Computed values

| Crystal | Symmetry | Case | Method | Result |
|---|---|---|---|---|
| tetragonal Sr2MgWO6 | - | - | PET-MAD-S 1.6+D3(BJ) (machine-learned potential) | mean atomic volume 12.2 Å3/atom |
| Li2Sr2CTe | #31 | -0.8% axial strain in the [100] direction | DFT-PBEsol | lattice parameter a 4.077 Å; unit-cell edge length b 7.522 Å; cell length c 8.491 Å; ρ_calc 4.192 g/cc; average nearest-neighbor distance 2.524 Å; min. Te–1NN distance 2.765 Å |